First-principles data

According to r²SCAN + Landauer transport, hcp Ru(0001) / 15.8 O atoms nm⁻² / hcp Ru(0001) (stack order bottom → top, close-packed rows ∥) (remark: this method missed its lab check on sharp joins of pure metals; an idealized interface) has an areal resistance of 0.733 fΩ m², an average reflection probability R of 55.4 % and a Landauer conductance divided by cross-sectional area of 0.7565 ×10¹⁵ S/m².
At the PBEsol + spin-orbit coupling + Landauer transport level, the fcc Ir(111) / 6.9 F atoms per nm² / fcc Ir(111) junction (listed from the bottom up, close-packed rows parallel, the two leads aligned) (remark: the same calculation in r2SCAN missed its lab check on sharp joins of pure metals; an idealized interface; a lower structure may exist) shows an areal resistance of 0.856 fΩ m², an average reflection probability R of 60.8 % and a Landauer conductance divided by cross-sectional area of 0.7103 ×10¹⁵ S/m².
According to LAK + Landauer transport, the CsCl-type NiAl(110)/6.9 N atoms per nm²/CsCl-type NiAl(110) junction (stack order bottom → top, close-packed rows ∥) (remark: the same calculation in r2SCAN missed its lab check on sharp joins of pure metals; an idealized interface; a lower structure may exist) has an areal resistance of 1.28 fΩ m², an average reflection probability R of 56.7 % and a Landauer conductance divided by cross-sectional area of 0.4441 ×10¹⁵ S/m².
At the r²SCAN + Landauer transport level, the Σ17(223) coincidence site lattice boundary between fcc copper grains tilted symmetrically about [1-10] (remark: this method missed its lab check) shows an areal resistance of 0.138 fΩ m², an average reflection probability R of 13.3 % and a Landauer conductance divided by cross-sectional area of 0.9683 ×10¹⁵ S/m².
At the LAK + Landauer transport level, the asymmetric 44° (0 1 -3)/(0 2 -1) bicrystal boundary in NiSi (MnP prototype) (remark: the same calculation in r2SCAN missed its lab check on pure metals' clean boundaries; may not be converged) shows an areal resistance of 2.07 fΩ m², a mean electron reflection probability for incidence from the (0 1 -3) grain of 50.7 %, a mean electron reflection probability for incidence from the (0 2 -1) grain of 55.4 % and a Landauer conductance divided by cross-sectional area of 0.2555 ×10¹⁵ S/m².
At the r²SCAN + Landauer transport level, the Σ85 (11 7 0)[001] symmetric tilt grain boundary in bcc Mo (remark: this method missed its lab check) shows an areal resistance of 0.790 fΩ m², an average reflection probability R of 48.5 % and a Landauer conductance divided by cross-sectional area of 0.6142 ×10¹⁵ S/m².
According to r²SCAN + Landauer transport, the hcp-Ru(0001)/rocksalt-ZrN(001) (4 atomic layers)/hcp-Ru(0001) junction (films in order from the bottom, supercell of 5/3/5 surface cells, strained ≤ 1.4% to match, close-packed rows of each film at 14° then 14° to those of the film below) (remark: this method missed its lab check on sharp joins of pure metals; an idealized interface) has an areal resistance of 3.15 fΩ m², an average reflection probability R of 84.2 % and a Landauer conductance divided by cross-sectional area of 0.2670 ×10¹⁵ S/m².
At the PBEsol + spin-orbit coupling + Landauer transport level, the asymmetric 35.4° grain boundary (1 -4 1)/(-11 -4 5) (Σ27) in bcc W (remark: the same calculation in r2SCAN missed its lab check; a form of nearly equal energy has another resistance) shows an areal resistance of 1.65 fΩ m², a mean electron reflection probability for incidence from the (1 -4 1) grain of 57.2 %, a mean electron reflection probability for incidence from the (-11 -4 5) grain of 56.3 % and a Landauer conductance divided by cross-sectional area of 0.3433 ×10¹⁵ S/m².
According to r²SCAN + Landauer transport, the Σ43 (335)[1-10] symmetric tilt grain boundary in rock-salt HfN (remark: this method missed its lab check on pure metals' clean boundaries; may not be converged) has an areal resistance of 2.57 fΩ m², an average reflection probability R of 75.0 % and a Landauer conductance divided by cross-sectional area of 0.2918 ×10¹⁵ S/m².
According to LDA + Landauer transport, the bcc W(110) / L10 TiAl(101) junction (bottom-to-top order, commensurate at 12:6 surface unit cells, ≤2.4% strain, close-packed directions aligned) (remark: the same calculation in r2SCAN missed its lab check on sharp joins of pure metals; an idealized interface; its magnetic state is unsure) has an areal resistance of 1.57 fΩ m², a mean electron reflectance for upward incidence from the lower W of 60.1 %, a R̄ for electrons incident from the upper TiAl of 57.3 % and a Landauer conductance divided by cross-sectional area of 0.3734 ×10¹⁵ S/m².
According to r²SCAN + Landauer transport, the asymmetric 52.2° grain boundary (3 -4 0)/(2 -11 10) (Σ75) in fcc Au (remark: this method missed its lab check; may depend on the cell's size; may not be converged) has an areal resistance of 0.242 fΩ m², a mean electron reflection probability for incidence from the (3 -4 0) grain of 18.1 %, a mean electron reflection probability for incidence from the (2 -11 10) grain of 17.6 % and a Landauer conductance divided by cross-sectional area of 0.7386 ×10¹⁵ S/m².
At the LAK + Landauer transport level, the Σ83 (119)[1-10] symmetric tilt grain boundary in rock-salt ZrN (remark: the same calculation in r2SCAN missed its lab check on pure metals' clean boundaries) shows an areal resistance of 1.69 fΩ m², an average reflection probability R of 64.3 % and a Landauer conductance divided by cross-sectional area of 0.3812 ×10¹⁵ S/m².